[DFT (r2SCAN)] Ga₇AlAs₂Sb₆ (space group Cm), neutral interstitial O atom, 32-atom cell, from the pure elements: formation energy = -2.00 eV
[hybrid DFT (HSE06)] Rh3Ga4 (space group R-3m), Ir substituting for Rh (14-fold site), 1 in 12: electronic density of states near the Fermi level (within about 0.4 eV) = 0.352 states/eV per atom
[DFT-PBEsol] NiAl₈ (space group I4/mmm), Al-site Sn (next to 11 Al and 1 Ni), 1 in 24 (remark: doubtful): ΔE_sub = 0.72 eV
[DFT (r2SCAN)] PdZnF₄ (space group I4̄), neutral vacant Pd site, 24-atom cell, from the pure elements (remark: doubtful: it includes the strain energy of another functional's geometry): formation energy = 2.31 eV
[DFT (r2SCAN)] CoGa2Al6 (space group P-62m), (10-10) surface, 5.9 Å film: E_surf = 0.97 J/m2
[HISS] KSnF₃(101̄1) (space group R3̄), 16.0 Å film: IP = 6.05 eV
[hybrid DFT (HSE06)] Pt2S2SeTe (space group P2/m), neutral S-on-Se antisite, 24-atom cell, from the pure elements (remark: doubtful: it includes the strain energy of another functional's geometry): formation energy = 0.14 eV
[TM] MgCdTe2 (space group P4/mmm): reflectance at 589 nm = 36.89 %, index of refraction at 589 nm = 4.054, imaginary part of the refractive index at 589 nm = 0.389, imaginary part of the refractive index at 193 nm = 2.435
[PET-OMAD-S (machine-learned potential)] Ti₄SiC₂S (space group P6̄m2): bulk modulus B = 172 GPa
[DFT (r2SCAN)] ScZrAl (space group I4mm), (100) surface, 11.0 Å film: theoretical energy band gap = 0.00 eV
[DFT (r2SCAN)] CrAg₈ (space group I4/mmm): magnetic moment per atom = 0.50 μ_B/atom
[r2SCAN+rVV10] YCoSn (space group Pnma), (100) surface, 14.4 Å film: work function = 4.39 eV
[HISS] FeCoHfSi₂(100) (space group I4̄m2), 3.8 Å film: magnetic moment per atom = 0.60 μ_B/atom
[hybrid DFT (HSE06)] Ti6PdSb (space group Pm-3): electronic density of states near the Fermi level (within about 0.4 eV) = 0.695 states/eV per atom
[DFT (LDA)] Al₆N₂P₃As (space group Cm), neutral interstitial Li atom, 36-atom cell: theoretical largest eigenvalue gap in the neighborhood of the Fermi level = 0.523 eV, theoretical E_LUMO − E_HOMO = 0.000 eV
[DFT (r2SCAN)] LaHfNO2 (space group I212121), neutral Hf vacancy, 30-atom cell, from the pure elements: formation energy = 12.93 eV
[PET-OMat-S (machine-learned potential)] K₃In₂Br₅(110) (space group I4/mmm), 6.5 Å film: E_surf = 0.07 J/m2
[HSE12s] TlCuF₃(100) (space group I4/mcm), 11.9 Å film (remark: doubtful: it includes the strain energy of another functional's geometry): E_surf = 0.19 J/m2
[DFT (r2SCAN)] Pd₃Pt₃CoAl₂ (space group Cm): magnetic moment per atom = 0.27 μ_B/atom
[DFT (r2SCAN)] ScHfZn₂(110) (space group Fm3̄m), 9.3 Å film: theoretical energy band gap = 0.00 eV
[HISS+SOC] BaSrW2O8 (space group I-4m2), (100) surface, 7.8 Å film: theoretical energy band gap = 7.03 eV
[MS-PBEl] PdSeO₃, 2D sheet: conduction band minimum below the vacuum level = 4.04 eV
[hybrid DFT (HSE06)] FePt₂Au, (112̄0) thin film, about 8 Å thick, with Li for the outermost Au: magnetic moment per atom = 1.02 μ_B/atom
[DFT (r2SCAN)] LaYFe₂CGe₂(010) (space group Cm), 10.0 Å film (remark: doubtful): E_surf = 1.61 J/m2